* bare Ru(0001) versus amorphous SiO2 with 4.1 OH per nm², initial uptake of (2,4-dimethylpentadienyl)(ethylcyclopentadienyl)ruthenium after the inhibitor (dimethylamino)trimethylsilane (100 Pa; a full layer wherever it stays), precursor at 10 Pa: transition-state theory on optB88-vdW//r2SCAN+rVV10 (no better than guessing on published processes) (remark: r2SCAN+rVV10 missed its lab check on sticking probabilities; first steps on ideal surfaces, not a film's selectivity; one patch of a glass that a learned potential made; the slab has a lower form; this approach missed its lab check on selectivity; uptake on Ru(0001) may be too high; uptake on SiO2 is rough) log10 of the uptake rate on Ru(0001) over that on SiO2 (150 °C) 19.7, log10 of the uptake rate on Ru(0001) over that on SiO2 (250 °C) 16.0